Calculated properties

compound & symmetry & system & functional & remark & result \\
\hline
SnSeTe & P3m1 & - & rev-vdW-DF2 & - & bulk modulus 48 GPa \\
Cu$_{6}$InSn & No. 123 & - & revPBE & - & E$_{form}$ 0.07 eV atom⁻¹ \\
GaN$_{4}$Sc$_{2}$Y & No. 166 & 20% unlike-species pairs, R$\bar{3}$m ordering & GGA-PBEsol & - & computed bandgap 0.43 eV \\
MoSi$_{2}$ & No. 191 & - & rSCAN & - & N(E$_{F}$) 0.463 states/eV per atom \\
BiSbTe3 & P2/m & +2% uniaxial strain along [010] & vdW-DF-cx & - & V/N 33.8 Å3/atom \\
Cs2VW3O12 & Cm & - & PBE+U & - & V/N 15.7 Å3/atom \\
O$_{6}$SnSrZr$_{2}$ & No. 38 & - & vdW-DF2 & doubtful & electron effective mass 0.76 m0 \\
rock-salt AsSn & No. 225 & - & GGA-PBE & doubtful & electronic density of states near the Fermi level (within about 0.2 eV) 0.347 states/eV per atom \\